First-principles data

amorphous InGaZnO4 of low density (5.53 g/cm³), O atom (bonded to 2 Ga and 1 Zn; 2.72 Å from the defect) at an O vacancy (charge +2; the missing O was bonded to 1 In, 2 Ga and 1 Zn; nearest metals Ga at 2.1 Å, Ga at 2.2 Å, In at 2.5 Å, Zn at 2.8 Å and Ga at 3.7 Å)
functional: DFT (r2SCAN)
remark: not checked against measurements; a learned potential made the glass; without the cell's charged background, about 0.2 eV higher per unit of positive charge; with the core hole its sign may differ
initial-state O 1s binding-energy shift (relative to its element's mean in the defect-free film): 0.35 eV
initial-state O 1s binding-energy shift (relative to the same atom without the defect): 0.16 eV

elementary step CH<sub>3</sub>OH* → CH<sub>3</sub>O* + H* on CH<sub>2</sub>CHCH<sub>2</sub>-covered Mo(110) with 2.7 preadsorbed CH<sub>2</sub>CHCH<sub>2</sub> per nm², 1.12 nm² surface supercell
functional: harmonic transition-state theory on optB88-vdW//rev-vdW-DF2
remark: the same calculation in rev-vdW-DF2 missed its lab check on clean surfaces' barriers; any barrier to entering the layer is left out
log10 of the reaction probability per collision from the gas (300 °C, if the layer doesn't block it): 0.0

ligand redistribution MoOF<sub>4</sub>(g) + SiH<sub>2</sub>Cl<sub>2</sub>(g) → MoOClF<sub>3</sub>(g) + SiH<sub>2</sub>ClF(g)
functional: CCSD(T)//ωB97X-D3(BJ)
remark: not checked against measurements; its basis overbinds saddles with such heavy atoms, so the barrier is probably too low
activation enthalpy at 298 K (from separated reactants, singlet path): 44.6 kJ/mol

isolated neutral Ne–As atom pair, state: lowest found, energy reference: free atoms
functional: scalar-relativistic LDA
remark: not checked against measurements
interaction energy (2.8 Å apart): 0.024 eV
interaction energy (3 Å apart): -0.012 eV
interaction energy (3.25 Å apart): -0.025 eV

the aqueous conversion of [CrO2F2] (tetrahedral, singlet) to [CrO2F2(H2O)] (square pyramidal, singlet), balanced by liquid water
functional: ωB97M-V/SMD//B3LYP-D4 with no outer waters
remark: not checked against measurements
standard Gibbs energy change at 25 °C: 15.8 kJ/mol

gaseous triisopropylaluminium (Al(iPr)3), C atom (bonded to 3 H and C; one of 6 alike), molecule in isolation
functional: r2SCAN ΔSCF on r2SCAN+rVV10 geometries
remark: its lab check passed, but lacked some of these elements
core-level C 1s binding energy (from the vacuum level, calibrated to one measured line): 290.18 eV
core-level C 1s binding-energy shift (relative to C bonded to 4 H in gaseous CH4): -0.66 eV
initial-state part of the C 1s shift (relative to C bonded to 4 H in gaseous CH4): 0.18 eV
final-state (screening) part of the C 1s shift (relative to C bonded to 4 H in gaseous CH4): -0.84 eV

gas-phase ion-pair formation e⁻ + Mo(NtBu)2(NMe2) → Mo(NtBu)2⁺ + NMe2⁻ + e⁻
functional: PBE0-D3(BJ)//ωB97X-D3(BJ)
remark: not checked against measurements
thermochemical threshold energy at 0 K: 9.29 eV

bare (111)-oriented iridium surface, surface Ir atom (bonded to 9 Ir, and to Cl of the adsorbate; level with the adsorbate-free surface's top heavy atom; one of 4 alike) beside reacted Si2Cl6 (split into Cl2Si (on Ir), Cl3Si (on Ir) and Cl (on Ir)), coverage = 0.98/nm2
functional: r2SCAN+rVV10
remark: other products may be lower
shortest bond length Ir-Ir: 2.63 Å
longest bond length Ir-Ir: 2.79 Å
bond length Ir-Cl (to the adsorbate): 2.49 Å

baddeleyite-type hafnia, Nb atom occupying a Hf lattice site adjacent to a missing O atom, 4-coordinate O site, mean O–Hf bond length 2.20 Å, spin-only moments 1 μB (charge 0) and 2 μB (charge -1)
functional: DD-r2SCAN
remark: such values missed their lab check
relaxation energy (charge 0, from the geometry of charge -1): 0.84 eV
Huang Rhys factor (charge 0, from the geometry of charge -1): 16
effective phonon energy (charge 0, along the 0/-1 configuration coordinate): 44 meV
relaxation energy (charge -1, from the geometry of charge 0): 0.81 eV
Huang Rhys factor (charge -1, from the geometry of charge 0): 16
effective phonon energy (charge -1, along the 0/-1 configuration coordinate): 42 meV

the aqueous cleavage of the Si-N bond of Si(NH2)2F-NHSiH3 (a cluster model of silicon nitride) by F⁻, no further explicit waters, etchant at 1 mol/L, associative path
functional: ωB97M-V/SMD//B3LYP-D4
remark: this method missed its lab check; the change with temperature is unreliable; with so few waters the separated reactants lie too high, so the etchant seems too reactive; ωB97M-V's Si-N barriers are far below those from measured etch rates
Gibbs energy barrier at 80 °C (largest rise from the reactants or any minimum reached first): 126.3 kJ/mol
log10 of the Eyring rate per bond in s⁻¹ (80 °C, 1 mol/L of etchant): -5.8

parallel bilayer of H-WTe2 on H-MoTe2 midway between AbA BcB and AbA CaC stacking, stacking sequence read from the bottom up, capital letters denote anions, lattice-matched by strain
functional: HSE06-D3(BJ) on r2SCAN+rVV10 geometries
remark: not checked against measurements
electrostatic potential step (vacuum above minus below): 26.4 mV

the aqueous cleavage of the Hf-O bond of Hf(OH)3-OAl(OH)2(H2O) (a cluster model of doped or mixed HfO2) by OH⁻, 3 further explicit waters, etchant at 1 mol/L, hydrolysis
functional: PBE0-D3(BJ)/SMD//B3LYP-D4
remark: this method missed its lab check; the metal has fewer neighbors than in many solids, so may react far more easily than its film; the metal may hold too few waters; ωB97M-V's barriers on metals are below measured ones; forms with a further bridge, which can be much lower, were left out
Gibbs energy barrier at 25 °C (largest rise from the reactants or any minimum reached first): 38.5 kJ/mol
log10 of the Eyring rate per bond in s⁻¹ (25 °C, 1 mol/L of etchant): 6.1